DFT results

IGZO (InGaZnO4) in P2/m, Os substitutional on Ga, Ga and Zn arranged in rows, +3 charge state, total spin 1, symmetry close to Cs | PBEsol on HSE06 geometries | total spin-up minus spin-down population of the Ga atoms 0.01 electrons | total spin-up minus spin-down population of the In atoms 0.02 electrons | total spin-up minus spin-down population of the O atoms 0.87 electrons | total spin-up minus spin-down population of the Os atoms 1.08 electrons | total spin-up minus spin-down population of the Zn atoms 0.02 electrons
silicon (Si) in Fd-3m, ordered substitutional alloy with As occupying 1/8 of the Si sites, neutral Si7As supercell, space group P-43m, uniaxial tension along [111], all other stress components relaxed | r2SCAN | lateral strain ε_lat normal to the plane containing the load axis and [1-10] at 15% longitudinal tensile strain -2.4 % | lateral strain ε_lat normal to the plane containing the load axis and [1-10] at 17.5% longitudinal tensile strain -2.6 % | lateral strain ε_lat normal to the plane containing the load axis and [1-10] at 20% longitudinal tensile strain -2.7 % | lateral strain ε_lat normal to the plane containing the load axis and [1-10] at 22.5% longitudinal tensile strain -2.7 % | lateral strain ε_lat normal to the plane containing the load axis and [1-10] at 25% longitudinal tensile strain -2.7 %
the reactant complex of the gas-phase ligand exchange MoO2(acac)2 + AlH3 → MoH(O)2(acac) + AlH2(acac), singlet; acac: acetylacetonate | PBE0-D3(BJ)//ωB97X-D3(BJ) (ωB97X-V for some structures) (remark: not checked against measurements) | relative enthalpy ΔH at 298 K (isolated reactants taken as zero) -119.9 kJ/mol
amorphous phase of In-Ga-Zn-O with 1:1:4 cation stoichiometry, O atom (bonded to 2 Ga and 2 Zn at 1.84 to 2.24 Å), defect-free, melt-quenched sample 1 | r2SCAN (remark: such values missed their lab check; a learned potential made the glass) | ¹⁷O QCC (C_Q) 3.55 MHz | asymmetry parameter η of the electric field gradient tensor 0.48
gaseous Au(PH3)⁺, cation of: (phosphine)gold | ωB97M-V//ωB97X-D3(BJ) | 2S+1 (ground state) 1
beta-silicon carbide, Bi substitutional on Si | r²SCAN with HSE06 band edges + a hydrogenic model with r²SCAN's band mass (remark: spin-orbit coupling matters here, and is left out; this method missed its lab check) | (0/+) charge transition level above the VBM 2.19 eV | (0/+) charge transition level below the CBM 0.04 eV
CH3/Ru(10-11) | r²SCAN+rVV10//rev-vdW-DF2 (remark: the same calculation in rev-vdW-DF2 missed its lab check) | E_ads (negative if bound) -2.65 eV | formation energy (reference species: CH4(g), H2(g)) -0.31 eV
amorphous SiO2 surface with 4.1 OH groups per nm², band of the bend of OH bonded to Si (mixed with the Si-O stretch of OH bonded to Si; motion of the slab's own bonds; the 3rd highest in wavenumber of 3 such; one mode per cell) at the reacting site before the step O-H* + Si(nPr)(OMe)3 → O-Si(nPr)(OMe)2* + MeOH, 1.5 nm² surface cell | PBEsol (remark: such values missed their lab check in r2SCAN+rVV10; one small patch, and a learned potential made the glass; less sure, as it couples to atoms that were held) | harmonic vibrational wavenumber ν̃ 812 cm-1
asymmetric 33.6° grain boundary (-2 -13 5)/(-3 -3 2) (Σ33) in bcc Ta | PBEsol + SOC + Landauer transport (remark: the same calculation in r2SCAN missed its lab check; a lower structure may exist; a form of nearly equal energy has another resistance) | resistance-area product 1.32 fΩ m² | mean electron reflectance with the (-2 -13 5) grain as the incident side 70.3 % | mean electron reflectance with the (-3 -3 2) grain as the incident side 69.8 % | area-normalized Landauer conductance 0.5298 ×10¹⁵ S/m²
freestanding (11-20)-oriented film of wurtzite ZnO (P63mc, 10 cation layers thick), 29 Å² surface cell, 1 O swapped for NH on each of the top and bottom faces | LDA on r²SCAN+rVV10 geometries (remark: not checked against measurements) | surface energy (mean of both faces, relative to the crystal and free NH3 and H2O at 0 K) 1.32 J/m² | energy relative to the bulk wurtzite (P63mc) phase and free NH3 and H2O at 0 K 239.8 meV per cation | surface functionalization energy per O replaced by NH (from the bare film, reactant NH3, byproduct H2O, negative if downhill) 0.184 eV
O vacancy with added Cl near the amorphous HfO2/amorphous In2O3 interface, z = 2.4 Å into amorphous In2O3, with z = 0 at interface 1 | HSE06 (remark: one site in one model; this method missed its lab check) | 17O isotropic hyperfine interaction at the main spin-bearing atom, charge state +2 -54.5 MHz
amorphous phase of In-Ga-Zn-O with 4:2:3 cation stoichiometry, O atom (bonded to 1 In and 2 Ga at 1.84 to 2.09 Å), defect-free, melt-quenched sample 6 | r2SCAN (remark: such values missed their lab check; a learned potential made the glass) | ¹⁷O QCC (C_Q) 5.22 MHz | asymmetry parameter η of the electric field gradient tensor 0.35